DFT (PBEsol) run on sulfur diffusion along the (001) Σ5 twist boundary in fcc Cu (remark: the same calculation in r2SCAN missed its lab check) finished: segregation energy from its most stable site in bulk Cu (negative if bound) = -0.64 eV
r2SCAN meta-GGA run on C diffusion along the coincidence interface of Cu(111) with bcc Ta(110), matched at 14:10 surface cells, rotated by 10.2°, Ta strained by 3.1% and -2.7% (remark: this method missed its lab check; an idealized interface; may depend on the cell's width; the defect probably lies lower away from the interface) finished: segregation energy from its most stable site in bulk Cu (negative if bound) = -3.35 eV
r2SCAN meta-GGA run on Ti migration along the N-terminated Cu(111)/TiN(111) coincidence interface, 4:3 coincidence cell, rotation angle 30°, TiN strained by -2.4% and -2.4% (remark: this method missed its lab check; an idealized interface) finished: segregation energy from its most stable site in bulk Cu (negative if bound) = -2.63 eV
rev-vdW-DF2 run on Mn diffusion along the coherent interface of Cu(111) with two sheets of h-BN, 1:1 coincidence cell, rotation angle 0°, BN strained by 0.7% and 0.7% (remark: the same calculation in r2SCAN missed its lab check; an idealized interface) finished: segregation energy from its most stable site in bulk Cu (negative if bound) = 0.00 eV